Simulation summary

Calculations on the (110) surface of ScAg2Al (Fm-3m) (ending in ScAg2Al over ScAg2Al) with r2SCAN yield a tensile surface stress averaged over directions of 1.8 N/m.
Experimentally, Ti5Si3 (P63/mcm) has a work function of 3.71 eV. With r2SCAN, we obtain for the (110) surface of Ti5Si3 (I4/mcm) (ending in Si over Ti4Si2) a work function of 4.55 eV.
Calculations on a substitutionally disordered alloy of Sr3VPO8 (R-3m) with r2SCAN yield a mean nearest neighbour distances (V–O) of 1.70 Å and a mean nearest neighbour distances (P–O) of 1.55 Å.
Calculations on V_Te in ordered GeTe0.5Se0.5 (R3m) (in the growth limit that most favours this defect) with r²SCAN+rVV10 with HSE06 band edges yield a formation energy with Fermi level at valence band top (charge 0) of 1.48 eV, a formation energy with Fermi level at valence band top (charge -1) of 1.49 eV and a formation energy with Fermi level at valence band top (charge -2) of 1.53 eV.
With r2SCAN, we obtain for the (1 0 0) facet of Sc3Si (P42/n) (top layer Sc, then Si) a tensile surface stress averaged over directions of 1.0 N/m.
With r2SCAN, we obtain for the (2 0 -1) facet of BaCF (C2/m) (top layer F, then C) an outer atoms move out from slab middle (F) of -0.19 Å.
Calculations on the (0001) facet of Ca2RhAl3 (P63/mmc) (top layer Rh, then Ca and, on the other side, top layer Ca, then 3 Al) with r2SCAN yield a mean surface energy of 1.34 J/m² and a mean tensile surface stress averaged over directions of 1.0 N/m.
Calculations on the (11-1) surface of Ga(SO4)F (C2/c) (ending in O over S, O and 2 O, from the bulk band edges) with HSE06 yield an ionization energy of 11.51 eV.